{"formula": "CsNa2Pb2F7", "sg": "I4/mmm", "xc": "r2SCAN", "atomic volume [Å³/atom]": 19.4}